First-principles data

Task: estimate the DFT (r2SCAN) result for Ca2Ir3Si (R-3m).
Answer: elastic stiffness constant C11 280 GPa, elastic stiffness constant C12 116 GPa, elastic stiffness constant C13 100 GPa, elastic stiffness constant C33 254 GPa, elastic stiffness constant C44 47.0 GPa and elastic stiffness constant C14 3.9 GPa

Q: What does DFT (r2SCAN) give for Ba2Au3Zn4Sn (P-4m2)?
A: The elastic stiffness constant C11 is 89.3 GPa, the elastic stiffness constant C12 is 35.3 GPa, the elastic stiffness constant C13 is 57.7 GPa, the elastic stiffness constant C33 is 84.1 GPa, the elastic stiffness constant C44 is 21.6 GPa and the elastic stiffness constant C66 is 9.0 GPa.

Task: estimate the r2SCAN+rVV10 result for LiAlI4 (I-4).
Answer: elastic stiffness constant C11 14.7 GPa, elastic stiffness constant C12 4.4 GPa, elastic stiffness constant C13 9.4 GPa, elastic stiffness constant C33 16.4 GPa, elastic stiffness constant C44 9.0 GPa and elastic stiffness constant C66 5.1 GPa

Task: estimate the DFT (r2SCAN) result for LaRh2IrAl4 (R-3m).
Answer: elastic stiffness constant C11 251 GPa, elastic stiffness constant C12 91.4 GPa, elastic stiffness constant C13 63.5 GPa, elastic stiffness constant C33 161 GPa, elastic stiffness constant C44 67.9 GPa and elastic stiffness constant C14 -22.2 GPa

Q: What does r2SCAN+rVV10 give for BiB4O6(OH)3 (P-1)?
A: The elastic stiffness constant C24 is -0.7 GPa, the elastic stiffness constant C25 is -15.5 GPa, the elastic stiffness constant C26 is -17.5 GPa, the elastic stiffness constant C34 is -1.2 GPa, the elastic stiffness constant C35 is -24.2 GPa and the elastic stiffness constant C36 is -16.0 GPa.

Q: What does DFT (r2SCAN) give for BaCa2F7 (C2/m)?
A: The elastic stiffness constant C44 is 44.4 GPa, the elastic stiffness constant C55 is 27.7 GPa, the elastic stiffness constant C66 is 28.3 GPa, the elastic stiffness constant C15 is -2.4 GPa, the elastic stiffness constant C25 is -1.4 GPa and the elastic stiffness constant C35 is 0.7 GPa.

Q: What does DFT (r2SCAN) give for pekovite (SrSi2B2O8)?
A: The elastic stiffness constant C11 is 113 GPa, the elastic stiffness constant C12 is 84.7 GPa, the elastic stiffness constant C13 is 36.1 GPa, the elastic stiffness constant C22 is 225 GPa, the elastic stiffness constant C23 is 70.5 GPa and the elastic stiffness constant C33 is 228 GPa.

Q: What does DFT (r2SCAN) give for TaNbCrMn (P4mm)?
A: The elastic stiffness constant C11 is 413 GPa, the elastic stiffness constant C12 is 128 GPa, the elastic stiffness constant C13 is 123 GPa, the elastic stiffness constant C33 is 384 GPa, the elastic stiffness constant C44 is 76.2 GPa and the elastic stiffness constant C66 is 75.6 GPa.

Q: What does DFT (r2SCAN) give for Ag2Zn(CO3)2 (R-3)?
A: The elastic stiffness constant C15 is 3.3 GPa.

Q: What does DFT (r2SCAN) give for La5Ni2Sn (I4/mcm)?
A: The elastic stiffness constant C11 is 57.1 GPa, the elastic stiffness constant C12 is 53.2 GPa, the elastic stiffness constant C13 is 34.0 GPa, the elastic stiffness constant C33 is 67.7 GPa, the elastic stiffness constant C44 is 3.5 GPa and the elastic stiffness constant C66 is 13.6 GPa.

Task: estimate the DFT (r2SCAN) result for LaPdSn2 (P21/m).
Answer: elastic stiffness constant C46 4.3 GPa

Q: What does r2SCAN+rVV10 give for Ba4Te2SeS (P2/m)?
A: The elastic stiffness constant C46 is 10.9 GPa.

Task: estimate the r2SCAN+U result for Ba4CoNbO8 (Cmmm).
Answer: elastic stiffness constant C44 40.2 GPa, elastic stiffness constant C55 51.9 GPa and elastic stiffness constant C66 39.8 GPa

Task: estimate the DFT (r2SCAN) result for HfZrTiNi4As4 (Pm).
Answer: elastic stiffness constant C11 227 GPa, elastic stiffness constant C12 101 GPa, elastic stiffness constant C13 94.7 GPa, elastic stiffness constant C22 234 GPa, elastic stiffness constant C23 108 GPa and elastic stiffness constant C33 272 GPa

Task: estimate the DFT (r2SCAN) result for ZrNi9Sb2 (P4/mmm).
Answer: elastic stiffness constant C11 282 GPa, elastic stiffness constant C12 130 GPa, elastic stiffness constant C13 149 GPa, elastic stiffness constant C33 260 GPa, elastic stiffness constant C44 94.1 GPa and elastic stiffness constant C66 83.7 GPa

Q: What does DFT (r2SCAN) give for double perovskite NaNd2IrO6?
A: The elastic stiffness constant C11 is 179 GPa, the elastic stiffness constant C12 is 102 GPa, the elastic stiffness constant C13 is 83.1 GPa, the elastic stiffness constant C22 is 197 GPa, the elastic stiffness constant C23 is 89.8 GPa and the elastic stiffness constant C33 is 209 GPa.

Task: estimate the r2SCAN+U result for Co3(PO4)2·H2O (P21/c).
Answer: elastic stiffness constant C44 36.6 GPa, elastic stiffness constant C55 30.5 GPa, elastic stiffness constant C66 30.5 GPa, elastic stiffness constant C15 4.4 GPa, elastic stiffness constant C25 4.3 GPa and elastic stiffness constant C35 5.4 GPa

Q: What does DFT (r2SCAN) give for κ-Hf9W4Fe?
A: The elastic stiffness constant C11 is 216 GPa, the elastic stiffness constant C12 is 101 GPa, the elastic stiffness constant C13 is 113 GPa, the elastic stiffness constant C33 is 220 GPa and the elastic stiffness constant C44 is 55.6 GPa.

Q: What does DFT (r2SCAN) give for CaRhIn6 (P4/mmm)?
A: The elastic stiffness constant C11 is 91.9 GPa, the elastic stiffness constant C12 is 36.6 GPa, the elastic stiffness constant C13 is 48.2 GPa, the elastic stiffness constant C33 is 90.3 GPa, the elastic stiffness constant C44 is 20.5 GPa and the elastic stiffness constant C66 is 24.4 GPa.

Task: estimate the DFT (r2SCAN) result for CaMgGa6 (Pmm2).
Answer: elastic stiffness constant C11 104 GPa, elastic stiffness constant C12 49.3 GPa, elastic stiffness constant C13 36.0 GPa, elastic stiffness constant C22 86.8 GPa, elastic stiffness constant C23 26.0 GPa and elastic stiffness constant C33 86.6 GPa

Task: estimate the r2SCAN+rVV10 result for La8CN3 (C2/m).
Answer: elastic stiffness constant C11 101 GPa, elastic stiffness constant C12 33.3 GPa, elastic stiffness constant C13 18.9 GPa, elastic stiffness constant C22 93.0 GPa, elastic stiffness constant C23 20.1 GPa and elastic stiffness constant C33 71.0 GPa

Task: estimate the DFT (r2SCAN) result for Zn4MnSe5 (Cm).
Answer: elastic stiffness constant C44 31.9 GPa, elastic stiffness constant C55 26.7 GPa, elastic stiffness constant C66 19.7 GPa, elastic stiffness constant C15 3.3 GPa, elastic stiffness constant C25 7.5 GPa and elastic stiffness constant C35 -10.7 GPa

Task: estimate the DFT (r2SCAN) result for ScCu2AgGa2 (P-3m1).
Answer: elastic stiffness constant C11 199 GPa, elastic stiffness constant C12 83.4 GPa, elastic stiffness constant C13 73.9 GPa, elastic stiffness constant C33 124 GPa, elastic stiffness constant C44 41.6 GPa and elastic stiffness constant C14 8.9 GPa

Q: What does DFT (r2SCAN) give for Pd7Pt4Ag (P-3m1)?
A: The elastic stiffness constant C11 is 304 GPa, the elastic stiffness constant C12 is 155 GPa, the elastic stiffness constant C13 is 145 GPa, the elastic stiffness constant C33 is 297 GPa, the elastic stiffness constant C44 is 45.9 GPa and the elastic stiffness constant C14 is 22.0 GPa.

Task: estimate the DFT (r2SCAN) result for La5Ag4 (C2/m).
Answer: elastic stiffness constant C11 52.0 GPa, elastic stiffness constant C12 37.1 GPa, elastic stiffness constant C13 42.8 GPa, elastic stiffness constant C22 57.6 GPa, elastic stiffness constant C23 36.9 GPa and elastic stiffness constant C33 57.0 GPa

Q: What does DFT (r2SCAN) give for CaNi2Zn10 (Fmmm)?
A: The elastic stiffness constant C11 is 168 GPa, the elastic stiffness constant C12 is 56.3 GPa, the elastic stiffness constant C13 is 60.5 GPa, the elastic stiffness constant C22 is 129 GPa, the elastic stiffness constant C23 is 89.6 GPa and the elastic stiffness constant C33 is 138 GPa.

Q: What does r2SCAN+rVV10 give for Ga4Bi3As (R3m)?
A: The elastic stiffness constant C11 is 88.7 GPa, the elastic stiffness constant C12 is 32.5 GPa, the elastic stiffness constant C13 is 26.5 GPa, the elastic stiffness constant C33 is 97.8 GPa, the elastic stiffness constant C44 is 24.3 GPa and the elastic stiffness constant C14 is 7.7 GPa.

Task: estimate the DFT (r2SCAN) result for Fe3Co3Ge2 (Pmmm).
Answer: elastic stiffness constant C11 347 GPa, elastic stiffness constant C12 93.1 GPa, elastic stiffness constant C13 159 GPa, elastic stiffness constant C22 351 GPa, elastic stiffness constant C23 146 GPa and elastic stiffness constant C33 252 GPa

Q: What does r2SCAN+rVV10 give for La4AsSe3 (I4/mmm)?
A: The elastic stiffness constant C11 is 185 GPa, the elastic stiffness constant C12 is 20.6 GPa, the elastic stiffness constant C13 is 20.4 GPa, the elastic stiffness constant C33 is 185 GPa, the elastic stiffness constant C44 is 23.4 GPa and the elastic stiffness constant C66 is 23.9 GPa.

Q: What does DFT (r2SCAN) give for SrNi5As3 (Cmcm)?
A: The elastic stiffness constant C11 is 212 GPa, the elastic stiffness constant C12 is 67.2 GPa, the elastic stiffness constant C13 is 102 GPa, the elastic stiffness constant C22 is 249 GPa, the elastic stiffness constant C23 is 95.9 GPa and the elastic stiffness constant C33 is 203 GPa.

Q: What does DFT (r2SCAN) give for MgPt5Sb (P4/mmm)?
A: The elastic stiffness constant C11 is 262 GPa, the elastic stiffness constant C12 is 155 GPa, the elastic stiffness constant C13 is 152 GPa, the elastic stiffness constant C33 is 261 GPa, the elastic stiffness constant C44 is 83.6 GPa and the elastic stiffness constant C66 is 105 GPa.

Task: estimate the DFT (r2SCAN) result for CuCoSe4 (P21/c).
Answer: elastic stiffness constant C46 3.1 GPa